Simulation summary

Compound; Symmetry; Case; Functional; Remark; Result; measured
PbGe3; P3m1; -; PET-OMAD-S (machine-learned potential); -; formation energy from the elements 0.20 eV atom⁻¹; -
InAl3As2P2; C2; -; GGA-PBEsol; -; calculated band gap Eg 1.46 eV; -
Cr3WMo2N6; Cm; -3% uniaxial strain along [010], other dimensions held; GGA-PBEsol; -; "average nearest-neighbor distance ⟨dNN⟩ 2.023 Å; shortest bond length from Mo to its first coordination sphere 2.028 Å; maximum first-shell bond length around molybdenum 2.158 Å"; -
inverse spinel MgGa2O4; Imma; uniaxial strain ε = +2.25% along [001]; HSE06@PBE; -; calculated band gap Eg 4.31 eV; -
orthorhombic ordered Sn0.4Si0.6; Imm2; -; LDA; -; mean atomic volume 24.4 Å^3/atom; -
tetragonal ThInTe; P4/nmm; lattice parameters set to ThBiTe values; PET-OMat-S (machine-learned potential); -; "Hill-averaged shear modulus GH 23.21 GPa; polycrystalline Young's modulus (Hill) 60.39 GPa; C11 76.26 GPa; C12 43.85 GPa; C13 38.50 GPa; C33 64.13 GPa"; -
monoclinic Cu3In2AlO6; C2/m; uniaxial strain ε = +4.5% along [001]; PET-MAD-S 1.6 (machine-learned potential); -; "strain energy Es 7.749 meV/atom; longitudinal stress in uniaxial tension (+) or compression (−) 4.726 GPa"; -
tetragonal YCd4PO4; P4/mmm; -; PET-OMat-S (machine-learned potential); -; C44 24.70 GPa; -
Pd3AuCu4; Pmm2; -2% uniaxial strain along [001]; GGA-PBEsol; -; strain energy Es 2.991 meV/atom; -
SiC; P63mc; -0.8% biaxial strain in the (0001) plane; GGA-PBE; -; "strain energy Es 2.522 meV/atom; ⟨σ∥⟩ (tension positive) -4.799 GPa"; -
monoclinic ScCu2InO4; C2/m; uniaxial strain ε = -0.75% along [001]; r²SCAN; -; mean atomic volume 13.3 Å^3/atom; -
Sr2MnFeO6; P4/mmm; -; SevenNet-l3i5 (machine-learned potential); without LO-TO splitting; maximum zone-center phonon frequency (no LO-TO splitting) 476 cm-1; -
monoclinic Si6C5Ge; Cm; biaxially strained by +1.2% in the (001) plane; GGA-PBE; -; calculated band gap Eg 0.00 eV; -
tetragonal BaCa2Sn3O9; P4/mmm; -; vdW-DF-cx; doubtful: it includes the strain energy of another functional's geometry; formation energy from the elements -2.25 eV atom⁻¹; -
orthorhombic K3Fe2O4; Fdd2; -; PBE+U; -; formation energy from the elements -1.64 eV atom⁻¹; -
orthorhombic BaSrZrTiO6; Pmmm; -; r²SCAN; -; mh* (harmonic average over directions) 1.383 m_0; -
monoclinic Mo2Ni3Ag3; Pm; -; GGA-PBEsol; -; "shortest bond length from Ag to its first coordination sphere 2.610 Å; maximum first-shell bond length around silver 2.930 Å"; -
trigonal AlYO3; P3m1; P = 6 GPa; HSE06@PBE; -; calculated minimum direct band gap 5.195 eV; -
monoclinic Cd3STe2; Cm; biaxially strained by +2.4% in the (001) plane; GGA-PBE; -; mean atomic volume 33.2 Å^3/atom; -
10H-ZnS; P63mc; P = 4.5 GPa; GGA-PBE; -; calculated band gap Eg 2.28 eV; ZnS (phase not stated) at ambient pressure: band gap 3.6 eV (300 K)
cubic Cs2LiMoF6; Fm-3m; -; RPBE; -; calculated band gap Eg 2.25 eV; -
trigonal YScN2; P3m1; -; GGA-PBE; doubtful: it includes the strain energy of another functional's geometry; formation energy from the elements -1.76 eV atom⁻¹; -
TiS2; I-42d; at 1.5 GPa; GGA-PBEsol; -; average electron effective mass 1.26 m_0; TiS2 (C6, P-3m1): electron mass 1.5 m_e (single crystal, 9e+20 carriers per cm³, 298 K, n-type, Ti-rich)
ordered W0.5Mo0.5S2; -; free-standing 2D crystal, +1.5% in-plane biaxial strain; GFN1-xTB (tight binding); -; "strain energy Es 5.090 meV/atom; mean in-plane stress (σxx + σyy)/2 (negative in compression) 1.741 N/m"; -